DFT results

| Crystal | Symmetry | Case | Theory | Calculated bandgap energy [eV] | observed |
|---|---|---|---|---|---|
| ScTiV<sub>2</sub>P<sub>2</sub> | No. 107 | - | LDA | 0.00 | - |
| Cs<sub>2</sub>KRbCa<sub>4</sub>Sb<sub>4</sub> | No. 107 | -0.5% uniaxial strain parallel to [100] | HSE06 | 2.12 | - |
| HfSe<sub>5</sub> | No. 63 | - | SCAN+rVV10 | 0.00 | - |
| wurtzite ZnO | P63mc | +1.6% biaxial strain in the (11-20) plane, other dimensions held | TASK | 1.98 | unstrained ZnO (P63mc): band gap 3.2 eV (300 K) |
| rock-salt BaTe | - | - | r²SCAN | 2.00 | - |
| Zn<sub>3</sub>Zr<sub>2</sub>TiN<sub>6</sub> | No. 12 | - | r2SCAN+SOC | 1.25 | - |
| In<sub>2</sub>NP | No. 156 | - | rSCAN | 0.00 | - |
| Ni<sub>8</sub>Sn | No. 139 | (001) biaxial strain, ε = +3% | GGA-PBEsol | 0.00 | - |